AsSb3Se3Te3 (Pm) by r²SCAN+rVV10 (remark: doubtful: the gap is so narrow that the bands may be inverted) => hole effective mass (harmonic mean over directions) 0.241 m_0
Al2Si2TeS (P2/m) by r²SCAN+rVV10 => hole effective mass (harmonic mean over directions) 0.428 m_0, maximum zone-centre vibrational frequency of the computational cell 499.8 cm⁻¹, mixing energy relative to AlSiTe and AlSiS in the R-3m structure 1.902 meV atom⁻¹
BaSr3Ag4P2As2 (Cm) by r2SCAN => hole effective mass (harmonic mean over directions) 0.075 m_0, maximum zone-centre vibrational frequency of the computational cell 268.2 cm⁻¹, mixing energy relative to Sr2Ag2PAs and Ba2Ag2PAs in the P-6m2 structure 5.050 meV atom⁻¹
CaPdH6 (R-3m) by revTPSS => hole effective mass (harmonic mean over directions) 0.356 m_0